First-principles data

| crystal | symmetry | functional | result |
|---|---|---|---|
| (001) Ti2AlSi3 surface | Amm2 | r²SCAN | Ead of H using r²SCAN 0.24 eV |
| (010) NbNiB surface | Cmcm | r²SCAN | Ead of H using r²SCAN -0.86 eV; ΔE_CH3* (r2SCAN) 0.09 eV; r²SCAN adsorption energy difference ΔE_H − ΔE_CH3 -0.95 eV |
| (100) RhPdGe2 surface | P21/c | r²SCAN | Ead of H using r²SCAN -0.22 eV; ΔE_CO* (r2SCAN) -0.56 eV; r²SCAN adsorption energy difference ΔE_H − ΔE_CO 0.33 eV |
| (001) Fe2AlSi3 surface | P4/nmm | r²SCAN | Ead of H using r²SCAN -1.13 eV |
| (001) Fe3Pd2CuSb3 surface | Cmme | r²SCAN | Ead of H using r²SCAN 0.53 eV; ΔE_CO* (r2SCAN) -0.68 eV; r²SCAN adsorption energy difference ΔE_H − ΔE_CO 1.21 eV |